Calculated properties

At the r²SCAN level, intermetallic Er3Ni6Al2 (Im-3m) shows a CIELAB lightness L* of 85, a CIELAB red-green coordinate a* of -2, a color parameter b* of 11 and a CIELAB chroma of 11.